scalar-relativistic LDA gives the oxygen–xenon neutral-atom pair in isolation (lowest-energy electronic solution found, vs. two non-interacting atoms) (remark: not checked against measurements) an E_int at R = 0.2 Å of 7890.4 eV, an E_int at R = 0.25 Å of 4860.9 eV, an E_int at R = 0.3 Å of 3206.4 eV, an E_int at R = 0.35 Å of 2232.7 eV, an E_int at R = 0.4 Å of 1603.3 eV and an E_int at R = 0.45 Å of 1165.5 eV.
scalar-relativistic CCSD(T) predicts that the aluminum–cesium neutral-atom pair in isolation (lowest-energy electronic solution found, vs. two non-interacting atoms) (remark: not checked against measurements) has an E_int at R = 0.4 Å of 2458.0 eV, an E_int at R = 0.8 Å of 308.0 eV, an E_int at R = 0.9 Å of 202.3 eV, an E_int at R = 1 Å of 139.4 eV, an E_int at R = 1.1 Å of 99.10 eV and an E_int at R = 1.2 Å of 71.49 eV.